Simulation summary

Crystal; System; Theory; Remark; BE(O 1s) relative to E_vac of the surface prior to adsorption (single-line experimental calibration) [eV]; O 1s binding energy shift relative to the substrate peak [eV]
(1-102) face of alpha-phase Al2O3, hydroxylated to 4.1 terminally bound and 4.1 bridge-bonded OH per nm²; "O atom (bonded to H and C, and to Al of the surface; accepting an H bond from O, donating an H bond to O) of intact adsorbed EtOH, areal coverage of 0.82 per square nanometer"; PBEsol ΔSCF on r2SCAN+rVV10 geometries; -; 538.26; 2.40
monoclinic ZrO2(-111) hydroxylated to 4.5 bridged OH groups/nm²; "surface O atom (bonded to H and Zr, and to Ga of the adsorbate; 0.9 Å above the adsorbate-free surface's top heavy atom) beside intact adsorbed GaEt3, areal coverage of 0.75 per square nanometer"; HSE06 ΔSCF on r2SCAN+rVV10 geometries; "its lab check passed, but had no case like this; a bond of the surface opens"; 535.95; 1.32
α-cristobalite SiO2(101) surface with 4.9 single silanol groups per nm²; "surface O atom (bonded to Si, and to Ni of the adsorbate; 0.2 Å below the adsorbate-free surface's top heavy atom) beside the adsorbed product of the step O-Ni(acac)* + N2H4 → O-Ni(NHNH2)* + Hacac (earlier: Ni(acac)2 binds at O-H and loses acac as Hacac), areal coverage of 0.61 per square nanometer"; PBEsol ΔSCF on r2SCAN+rVV10 geometries; "its lab check passed, but had no case like this; the product may have lower forms"; 535.84; -2.10
hydroxylated m-HfO2(-111) termination (per nm²: 2.3 terminal OH, 2.3 μ-OH, 2.3 H2O); "surface O atom (bonded to H and Hf; accepting an H bond from N; level with the adsorbate-free surface's top heavy atom) beside reacted Zr(NMe2)4 (turned into C8H26N4Zr (with H2 from the slab, on O)), areal coverage of 0.76 per square nanometer"; PBEsol ΔSCF on r2SCAN+rVV10 geometries; "its lab check passed, but had no case like this; other products may be lower"; 535.55; 0.66